Calculated properties

Task: estimate the r²SCAN+U result for kukharenkoite Ba2C3CeFO9.
Answer: J_s 0.054 T

Q: What does r²SCAN+rVV10 shifted to the HSE06 gap give for Fr2O (space group R-3m)?
A: The long-wavelength index of refraction is 2.12, the electronic dielectric constant is 4.51, the refractive index at a wavelength of 589 nm is 2.32, the long-wavelength Δn is 0.011, the Δn(589 nm) is 0.030 and the photon energy hν at the 1 per micron onset of direct absorption is 2.32 eV.